Calculated properties

AgF3LiN3Nb2 (space group C2, monoclinic)
functional: GGA-PBEsol
frequency of the highest optical mode at Γ in the computed cell: 1029 cm^-1

Al2Ga4N5P (space group P3m1, trigonal), O_N defect (site 5 of 5), 20% O
functional: DFT-LDA
average DOS within approximately ±0.4 eV of the Fermi level: 0.172 states/eV per atom